Simulation summary

DFT-PBE gives InAlGa2P4 (Cm) an average volume per atom of 22.2 Å3/atom.
PET-OMat-S (machine-learned potential) predicts that ScAlN2 (P4/mmm) ((110) biaxial strain, ε = -2%) has an average volume per atom of 9.9 Å3/atom.